DFT results

At the HSE06 level, AgBiO2 [C2/m, monoclinic] shows an Ag-site bond length averaged over the 2 nearest neighbours of 2.064 Å.